According to HSE06 (on a learned potential's structures, which DFT didn't relax again where its forces were small, with any size correction from that potential's own relaxations, and in HSE06's lattice), Mg2Ge3O8 (P4332) (ion: Mg, by: interstitial, directions: 1) (remark: here with no correction for the supercell's size) has a magnesium interstitial migration energy along the most favorable pathway (HSE06) of 2.42 eV.